DFT results

When RbO3Cl [P21/m] is calculated with GGA-PBEsol (remark: without LO-TO splitting), the highest-frequency Γ mode without LO–TO splitting is 933 cm^-1.

We ran HSE on Ti5Ru [Cmmm] (remark: without LO-TO splitting) and found that its highest-frequency Γ mode without LO–TO splitting is 268 cm^-1.